Simulation summary

HgZn4Te5 (space group R3m), -1% uniaxial strain along [0001] by GGA-PBEsol => computed band gap E_g 0.5 eV
Au₂AsPS₈ (space group P4̄) by MN12-SX => computed band gap E_g 1.6 eV